ordered Hf0.5Zr4.5In (space group Amm2)
functional: DFT (r2SCAN)
formation energy per atom: -0.13 eV atom⁻¹

Zr6CoAl2 (space group P-62m)
functional: DFT (r2SCAN)
formation energy per atom: -0.33 eV atom⁻¹

LiSrBS3 (space group Pnma)
functional: r2SCAN+rVV10
bulk modulus K: 41 GPa

Ta5Al3C (space group P63/mcm), point defect He_{i}
functional: DFT (r2SCAN)
binding energy of an extra helium atom to the host lattice: -4.41 eV
volume occupied by a single inserted He atom: 6.5 Å^3
total magnetic moment of the cell with one extra He atom relative to the pristine cell: 0.00 μ_B